Formula  Space group  Method  Result
tetragonal Ag2HgSiTe4  I-4  r2SCAN+rVV10  theoretical Kane energy at the minimum direct band gap 9.25 eV
KHgSb  P63/mmc  r2SCAN+rVV10  average volume per atom 33.4 Å³/atom
monoclinic Ge4SiTe6  Cc  HSE06, with r2SCAN's spin-orbit correction  theoretical energy gap of the photodiode's absorbing layer 0.93 eV
hexagonal InS  P63/mmc  AMSET without the carriers' screening of phonons (r2SCAN's bands fitted to HSE06's, with spin-orbit coupling)  relative contribution of polar optical phonons to electron scattering in the pure crystal at 600 K 96 %; n-type power factor anisotropy at 600 K (AMSET, best-axis peak over worst-axis value at the same doping) 1.2; AMSET-calculated best-axis power factor (PF) at 600 K, maximized over electron concentration 6.0 μW/(cm K²); electrical conductivity at an electron concentration of 10¹⁹ cm⁻³ and 600 K (AMSET) 141 S/cm; electron mobility at n = 10¹⁹ cm⁻³ and 600 K (AMSET) 88 cm²/Vs